DFT results

Cs2HgBr (Cmcm) / PET-MAD-S 1.6 (machine-learned potential) / bulk modulus 8 GPa
Mn$_3$VCr$_3$Ru (#47) / SevenNet-l3i5 (machine-learned potential) / bulk modulus 179 GPa
CoPTe (#14) / PET-OMat-S (machine-learned potential) / bulk modulus 115 GPa
HfSc$_2$Pt$_2$Ag$_3$ (#38) / GGA-PBEsol / bulk modulus 122 GPa
TiIrO$_4$ (#109) / SevenNet-0 (machine-learned potential) / bulk modulus 219 GPa
In$_6$As$_5$Sb (#115) / GGA-PBEsol / bulk modulus 53 GPa
Ga$_3$Al$_3$SbP$_2$As$_3$ (#8) / GGA-PBEsol / bulk modulus 72 GPa
Nb4Co2Ag (Cmmm) / HSE06 / bulk modulus 203 GPa
Pd$_2$CuAl$_3$ (#164) / GGA-PBEsol / bulk modulus 159 GPa
ordered AlP$_{0.5}$As$_{0.5}$ (#123) / GFN1-xTB (tight binding) / bulk modulus 89 GPa
MoPtNi2 (I4/mmm) / PET-OMat-S (machine-learned potential) / bulk modulus 236 GPa
Cs$_2$KHSe$_2$O$_8$ (#12) / GGA-PBEsol / bulk modulus 19 GPa
K2Hg2AsSb (P3m1) / PET-OMat-S (machine-learned potential) / bulk modulus 21 GPa
FrK2H3 (P-3m1) / GGA-PBEsol / bulk modulus 13 GPa
Hf$_2$Ti$_2$BiSb (#107) / GGA-PBEsol / bulk modulus 123 GPa
NaSr$_3$PbB$_3$N$_6$ (#166) / HSE06 / bulk modulus 78 GPa